With HSE06, we obtain for Ba4MnO12Sb3 (space group #229) a computed band gap Eg of 0.0 eV.
Calculations on Cu3Ni2Zn2 (space group #2) with r2SCAN yield a computed band gap Eg of 0.0 eV.
Calculations on CaLu2S4 (space group #62) with HSE06 yield a computed band gap Eg of 2.4 eV.
With HSE06, we obtain for Ca3Mg2Cu2Sb4 (space group P-3m1) a computed band gap Eg of 0.6 eV.
With r2SCAN+rVV10, we obtain for Ac2Se6SmTl3 (space group #12) (remark: 4f levels left out) a computed band gap Eg of 1.8 eV.
With HSE06, we obtain for AsCuSr (space group #109) a computed band gap Eg of 0.6 eV.
With HSE06, we obtain for Na2PtTe2 (space group Cmc21) a computed band gap Eg of 1.4 eV.
With HSE06, we obtain for alpha-Cu7PSe6 a computed band gap Eg of 0.8 eV.
Calculations on InLaO6Te (space group #149) with HSE06 yield a computed band gap Eg of 4.7 eV.
Calculations on C10H12F2O2S (space group #4) with r2SCAN+rVV10 yield a computed band gap Eg of 3.7 eV.
Calculations on CaFe2HO12P3 (space group #14) with HSE06 yield a computed band gap Eg of 3.4 eV.
With r2SCAN, we obtain for Sm3TaO7 (space group C2221) (remark: 4f levels left out) a computed band gap Eg of 4.0 eV.